Crystal	Space group	Case	Method	Remark	Result	observed
FrCsRb2Pt2H4	Amm2	-	HSE06 hybrid DFT	-	D_calc 5.914 g/cm^3; mean nearest-neighbor separation 2.231 Å; a 6.273 Å; length of lattice vector b 6.314 Å; lattice parameter c 13.06 Å; average distance from Fr to its 5 nearest neighbors 3.160 Å	-
Zn3Ga2	P-3m1	-	GGA-PBEsol	-	D_calc 6.510 g/cm^3; mean nearest-neighbor separation 2.593 Å; a 4.102 Å; lattice parameter c 5.873 Å; average first-shell bond length around the Zn site 2.829 Å	-
Co2 Fe1 Ga1 In3	C2/m	-	r2SCAN meta-GGA	doubtful	D_calc 8.450 g/cm^3; mean nearest-neighbor separation 2.632 Å; a 6.182 Å; length of lattice vector b 8.581 Å; lattice parameter c 5.261 Å; interaxial angle β in the conventional cell 124.1 °	-
Ga3 N1 O3	R-3m	-	r2SCAN meta-GGA	-	D_calc 6.282 g/cm^3; mean nearest-neighbor separation 1.917 Å; a 5.841 Å; lattice parameter c 14.55 Å; average first-shell bond length around the Ga site 1.992 Å	-
Al1 Ru2 Si1	Fm-3m	+1% [110] uniaxial strain	r2SCAN meta-GGA	-	D_calc 8.413 g/cm^3; mean nearest-neighbor separation 2.532 Å; minimum first-shell coordination distance d_min of Ru 2.531 Å; largest Ru–ligand distance in the first coordination shell 2.559 Å; ⟨ε⊥⟩ -0.272 %	-
Ge2 Sc2 Se5	R3m	-	rVV10	-	D_calc 4.664 g/cm^3; mean nearest-neighbor separation 2.658 Å; a 3.878 Å; lattice parameter c 51.68 Å; Sc-site bond length averaged over the 6 nearest neighbours 2.748 Å	-
Al1 In3 N4	R-3m	-	GGA-PBEsol	-	D_calc 7.750 g/cm^3; mean nearest-neighbor separation 2.230 Å; a 3.178 Å; lattice parameter c 31.41 Å; In-site bond length averaged over the 6 nearest neighbours 2.296 Å	-
Ag2 As1 Ba2 Sn1	P-6m2	-	r2SCAN meta-GGA	-	D_calc 6.211 g/cm^3; mean nearest-neighbor separation 2.976 Å; a 4.694 Å; lattice parameter c 9.584 Å; Ag-site bond length averaged over the 3 nearest neighbours 2.710 Å	-
TaNbV10	C2/m	-	r2SCAN meta-GGA	-	D_calc 7.696 g/cm^3; mean nearest-neighbor separation 2.568 Å; a 12.93 Å; length of lattice vector b 4.292 Å; lattice parameter c 7.441 Å; interaxial angle β in the conventional cell 125.1 °	-
BaSr4Te5	C2/m	-	GGA-PBEsol	-	D_calc 5.028 g/cm^3; mean nearest-neighbor separation 3.306 Å; a 15.65 Å; length of lattice vector b 4.719 Å; lattice parameter c 11.56 Å; interaxial angle β in the conventional cell 119.5 °	-
Al2Ga2PAs3	Pmm2	-	r2SCAN meta-GGA	-	D_calc 4.200 g/cm^3; mean nearest-neighbor separation 2.426 Å; a 3.975 Å; length of lattice vector b 3.976 Å; lattice parameter c 11.23 Å; Al-site bond length averaged over the 4 nearest neighbours 2.432 Å	-
O1 Se2 W1	P4/mmm	-	r2SCAN meta-GGA	-	D_calc 6.445 g/cm^3; mean nearest-neighbor separation 2.178 Å; average distance from O to its 2 nearest neighbors 1.883 Å; average distance from Se to its 2 nearest neighbors 2.474 Å	-
Ti2S3	Immm	-	GGA-PBEsol	-	D_calc 3.837 g/cm^3; mean nearest-neighbor separation 2.402 Å; average distance from S to its 4 nearest neighbors 2.418 Å	Ti2S3 (phase not stated): density = 3.52 g/cm³
Mg2 N2 O1 S1 Sc2	I4/mmm	-	r2SCAN meta-GGA	-	D_calc 3.605 g/cm^3; mean nearest-neighbor separation 2.244 Å; a 4.597 Å; lattice parameter c 9.356 Å; average distance from O to its 6 nearest neighbors 2.248 Å; average distance from S to its 6 nearest neighbors 2.376 Å	-
Be2 S3 Te1 Zn2	Cm	-	r2SCAN meta-GGA	-	D_calc 4.110 g/cm^3; mean nearest-neighbor separation 2.208 Å; a 12.32 Å; length of lattice vector b 3.773 Å; lattice parameter c 6.562 Å; interaxial angle β in the conventional cell 99.25 °	-
Ga1 N2 Sc1	Pmm2	-	GGA-PBEsol	-	D_calc 5.728 g/cm^3; mean nearest-neighbor separation 2.137 Å; a 3.075 Å; length of lattice vector b 4.429 Å; lattice parameter c 9.110 Å; Ga-site bond length averaged over the 6 nearest neighbours 2.159 Å	-
Fe1 Mn1 Nb4 Ta4	Cmmm	-	r2SCAN meta-GGA	-	D_calc 12.23 g/cm^3; mean nearest-neighbor separation 2.731 Å; a 4.488 Å; length of lattice vector b 16.24 Å; lattice parameter c 4.492 Å; average distance from Mn to its 8 nearest neighbors 2.699 Å	-
Bi1 Cd1 Na1	F-43m	-	r2SCAN meta-GGA	-	D_calc 6.402 g/cm^3; mean nearest-neighbor separation 3.073 Å; a 7.096 Å; Bi-site bond length averaged over the 8 nearest neighbours 3.073 Å	-
Fe7CoN2	I4/mmm	-	r2SCAN meta-GGA	-	D_calc 7.343 g/cm^3; mean nearest-neighbor separation 2.034 Å; lattice parameter c 7.401 Å; Co-site bond length averaged over the 2 nearest neighbours 1.837 Å	-
Co1 Ga1 Hf1 Ru1	F-43m	-	r2SCAN meta-GGA	-	D_calc 11.89 g/cm^3; mean nearest-neighbor separation 2.646 Å; a 6.110 Å; Ru-site bond length averaged over the 8 nearest neighbours 2.646 Å	-
CaB2Te4	Cccm	-	r2SCAN meta-GGA	-	D_calc 5.029 g/cm^3; mean nearest-neighbor separation 2.431 Å; a 6.073 Å; length of lattice vector b 11.13 Å; lattice parameter c 11.18 Å; Te-site bond length averaged over the 2 nearest neighbours 2.287 Å	-
As1 Bi4 Ga1 In4	R3m	-	r2SCAN meta-GGA	-	D_calc 6.802 g/cm^3; mean nearest-neighbor separation 2.788 Å; a 4.629 Å; lattice parameter c 56.83 Å; Bi-site bond length averaged over the 4 nearest neighbours 2.864 Å	-
Nb2VMo	Fm-3m	-	r2SCAN meta-GGA	-	D_calc 8.518 g/cm^3; mean nearest-neighbor separation 2.762 Å; a 6.378 Å; V-site bond length averaged over the 8 nearest neighbours 2.762 Å	-
Mo1 O4 Sn1	P213	-1.5% equibiaxial strain in (001)	r2SCAN meta-GGA	-	D_calc 4.820 g/cm^3; mean nearest-neighbor separation 1.832 Å; minimum first-shell coordination distance d_min of O 1.750 Å; largest O–ligand distance in the first coordination shell 1.776 Å; strain perpendicular to the (001) plane 0.554 %	-
Al2 In1 N7 Y4	R3m	-	r2SCAN meta-GGA	-	D_calc 5.896 g/cm^3; mean nearest-neighbor separation 2.296 Å; a 3.308 Å; lattice parameter c 55.48 Å; Y-site bond length averaged over the 6 nearest neighbours 2.380 Å	-
Au1 O2 Y1	R-3m	-	r2SCAN meta-GGA	-	D_calc 7.999 g/cm^3; mean nearest-neighbor separation 2.085 Å; a 3.556 Å; lattice parameter c 18.08 Å; Au-site bond length averaged over the 2 nearest neighbours 2.020 Å	-
Mn1 Te2 Zn1	P-4m2	-	r2SCAN+rVV10	-	D_calc 5.563 g/cm^3; mean nearest-neighbor separation 2.710 Å; a 4.282 Å; lattice parameter c 6.114 Å; Te-site bond length averaged over the 4 nearest neighbours 2.710 Å	-
La1 Nd1 Pt6 Rh4	Immm	-	GGA-PBEsol	-	D_calc 14.72 g/cm^3; mean nearest-neighbor separation 2.708 Å; a 5.266 Å; length of lattice vector b 8.645 Å; lattice parameter c 9.245 Å; average distance from La to its 18 nearest neighbors 3.305 Å	-
S3 Se2 Te1 Zn6	P1	-	GGA-PBEsol	-	D_calc 4.970 g/cm^3; mean nearest-neighbor separation 2.364 Å; a 6.810 Å; length of lattice vector b 6.816 Å; lattice parameter c 6.819 Å; average distance from Te to its 4 nearest neighbors 2.575 Å	-
Lu2Mn3NiGe4	C222	-	GGA-PBEsol	-	D_calc 9.251 g/cm^3; mean nearest-neighbor separation 2.480 Å; a 5.478 Å; length of lattice vector b 10.33 Å; lattice parameter c 5.480 Å; average distance from Mn to its 4 nearest neighbors 2.354 Å	-
B3 MgTe	-	+0.8% equibiaxial strain in (001)	r2SCAN meta-GGA	-	D_calc 3.723 g/cm^3; mean nearest-neighbor separation 2.803 Å; minimum first-shell coordination distance d_min of Te 2.803 Å; largest Te–ligand distance in the first coordination shell 2.803 Å; strain perpendicular to the (001) plane -1.072 %	unstrained MgTe (wurtzite, P63mc): density = 3.85 g/cm³
N1 P1 Sc2	P4/mmm	-	r2SCAN meta-GGA	-	D_calc 3.674 g/cm^3; mean nearest-neighbor separation 2.471 Å; average distance from N to its 6 nearest neighbors 2.479 Å; average distance from P to its 6 nearest neighbors 2.479 Å	-